r2SCAN run on Si₃Ge (P-4m2) with a substitutional C concentration of 1.9×10²⁰/cm³ (0.521% of Si lattice sites), ordered alloy, neutral dopants in periodic images, 4 Si neighbours, cell of undoped host at r2SCAN, -42m, no SOC (remark: not checked against measurements; another form is close in energy, and other methods may prefer it) finished: conduction band velocity renormalization v/v_undoped at the nominal Fermi level for one electron per dopant (corrected for Brillouin-zone folding) = 1.01, unfolded conduction band (CB) weight at the Fermi level for an electron density equal to the dopant density = 99 %, C character of the conduction band at the Fermi level corresponding to one electron per dopant = 0.1 %, contribution of the replaced host atom to the conduction band before doping, at the Fermi level for one electron per dopant = 0.3 %
HSE06 run on wurtzite aluminum nitride in P6₃mc, No. 186, complex of Hf substituting for Al and a missing N atom, charge 0, spin 1, about Cs symmetry, nucleus: N with 4 Al at 1.87 to 1.92 Å, 3.63 Å from the atom with the most spin, mean of 2 alike finished: integrated p spin density inside the atomic PAW sphere = 0.030 electrons